Q: What does r2SCAN give for orthorhombic Sc₃CoCu₂ in Cmmm, orthorhombic?
A: The states at the Fermi level is 0.64 per eV per atom.

Task: estimate the r²SCAN+rVV10 result for monoclinic Tl₃Er₂SbS₆ in C2/m, monoclinic.
Answer: mean Bader basin volume (Tl) 29.1 Å³, mean Bader basin volume (Er) 14.9 Å³, mean Bader basin volume (Sb) 19.8 Å³ and mean Bader basin volume (S) 27.8 Å³

Task: estimate the r2SCAN result for monoclinic La₂Ir₂Ga₃ in C2/m, monoclinic.
Answer: mean Bader basin volume (La) 22.2 Å³, mean Bader basin volume (Ir) 24.4 Å³ and mean Bader basin volume (Ga) 17.2 Å³

Task: estimate the r²SCAN+rVV10 result for triclinic C₉H₁₂N₂O₆ in P1, triclinic.
Answer: volume 8 Å³ per atom

Task: estimate the r2SCAN result for orthorhombic HoRuB₄ in Pbam, orthorhombic.
Answer: nearest neighbours (B–B) 1.71 Å, nearest neighbours (Ru–B) 2.24 Å and nearest neighbours (Ho–B) 2.63 Å

Q: What does r2SCAN give for ThAs in Pm-3m?
A: The absorption of a small sphere in water (400 to 700 nm) is 7.3 μm²/μm³ and the absorption of a small sphere in water (700 to 1350 nm) is 6.7 μm²/μm³.

Q: What does r2SCAN give for tetragonal CaZrFe₄Si₄ in P4/mmm, tetragonal?
A: The permittivity at 633 nm (ε1) is -0.22 and the permittivity at 633 nm (ε2) is 16.

Q: What does HSE06 give for orthorhombic La₂NiScSe₅ in Cmc2₁, orthorhombic?
A: The calculated band gap is 0.2 eV.

Task: estimate the r2SCAN result for Sc2Zr2BiAs in I4mm.
Answer: states at the Fermi level per eV per atom of its element (Sc 3d) 1.34, states at the Fermi level per eV per atom of its element (Zr 4d) 1.10, states at the Fermi level per eV per atom of its element (Bi 6s) 0.012, states at the Fermi level per eV per atom of its element (Bi 6p) 0.086, states at the Fermi level per eV per atom of its element (As 4s) 0.013 and states at the Fermi level per eV per atom of its element (As 4p) 0.094

Task: estimate the r²SCAN+rVV10 result for monoclinic Cs₄AuHCl₂ in P2/m, monoclinic.
Answer: energy above hull 68 meV/atom, cohesive energy 2.74 eV/atom, density 4.08 g/cm³ and formation energy with spin-orbit coupling -1.242 eV/atom

Q: What does r2SCAN give for rhombohedral La₂TiCo₁₆ in R3m, rhombohedral?
A: The mean Bader basin volume (La) is 19.4 Å³, the mean Bader basin volume (Ti) is 9.5 Å³ and the mean Bader basin volume (Co) is 12.9 Å³.

Task: estimate the r2SCAN result for tetragonal Sr₂Ag₃Al₄Si in P4̄m2, tetragonal.
Answer: mean Bader basin volume (Sr) 19.2 Å³, mean Bader basin volume (Ag) 29.6 Å³, mean Bader basin volume (Al) 14.7 Å³ and mean Bader basin volume (Si) 28.7 Å³